Computed values

Formula	Case	Theory	Remark	Result
SiO2/GaN(1-100) interface with a nearby nitrogen vacancy	0.6 Å deep in GaN from interface 2, site coordinated by 3 Ga and 1 Si	hybrid DFT (HSE06)	one site in one model; a metastable level; the defect moves or rebonds away from this site; includes a wider rearrangement of the stack; not converged with the cell's size; this method missed its lab check; includes rebonding	vertical charge transition level above the GaN VBM (charge +2 → +1) 3.14 eV; relaxation energy after the vertical transition from charge +2 to +1 2.12 eV; ΔQ (+2/+1) 17.5 amu^½ Å
near-interface interstitial H atom in the Al2O3-on-GaN(0001) stack	interface 1: amorphous Al2O3 on the (0001) Ga-terminated face of GaN, site 5.1 Å into the Al2O3, bonded to 1 O at q = +1, to 1 Al at q = -1	hybrid DFT (HSE06)	one site in one model; one charge is only metastable; includes a wider rearrangement of the stack; the H stays a proton, with its electrons on the stack's own atoms; this method missed its lab check; includes rebonding	vertical charge transition level above the GaN VBM (charge 0 → +1) 2.41 eV; relaxation energy after the vertical transition from charge 0 to +1 2.63 eV; ΔQ (+1/0) 6.9 amu^½ Å